Calculated properties

Within PBEsol, CaPtNiGa2 (I-4m2) is found to have an elastic constant C33 of 155.7 GPa, an elastic constant C44 of 49.91 GPa, a Drude plasma energy (mean over directions) of 4.597 eV, a Drude plasma energy (in the basal plane) of 4.155 eV, a Drude plasma energy (along c) of 5.372 eV and a resistivity times mean free path, ρλ (mean over directions) of 13.53 10⁻¹⁶ Ω m².
Au3VSe4 (P-43m) (+1.5% equibiaxial strain in (110)) was studied in r2SCAN, where its theoretical band gap equals 0.58 eV.
K2SnPbF6 (Pm) was studied in PBEsol (remark: doubtful: the cell and its end members may not have kept one structure), where its energy of mixing from KSnF3 and KPbF3 in the P21/m structure equals 1.109 meV/atom.
B4PAs2Sb (R3m) ((11-20) plane strained biaxially by +1%, remaining dimensions unchanged) was studied in HSE06, where its mean distance to the nearest neighbour equals 2.061 Å, its shortest distance from P to its first shell of neighbours equals 1.942 Å and its longest distance from P to its first shell of neighbours equals 2.087 Å.
Within PBEsol+SOC, UNBr (P4/nmm) is found to have a net moment of 0.53 μB/atom.
La3Au3SbP2H3 (R3) was studied in HSEsol, where its theoretical band gap equals 0.45 eV.
Within r2SCAN, EuLa2Ga3 (P4/mmm) is found to have an energy of formation of -0.59 eV/atom.
Pd6InSb (P-6m2) was studied in PBEsol+DMFT, where its largest lasting moment of a d shell in the paramagnet equals 0.016 μB, its largest instantaneous moment of a d shell equals 0.678 μB and its mass enhancement of the quasiparticles equals 1.035.